Calculated properties

Within PBE, a (0001) slab of Pt2Rh in P-3m1 (20.4 Å thick layer) is found to have a computed electronic band gap of 0.0 eV.
CrTaSe4 in Pmn21 was studied in LDA, where its computed electronic band gap equals 0.0 eV.
A 2D sheet of germanium carbide in P-6m2 (1-layer slab) was studied in AM05, where its computed electronic band gap equals 2.1 eV.
LuInAl2O6 in R3 was studied in LDA, where its computed electronic band gap equals 2.8 eV.